Calculated properties

formula	symmetry	method	calculated Eg^dir [eV]	calculated energy gap including spin-orbit interaction [eV]	calculated spin-orbit-corrected direct band-gap energy [eV]
C4H14O6P2Sn	P2_1/c	hybrid DFT (HSE06)	7.21	7.10	7.21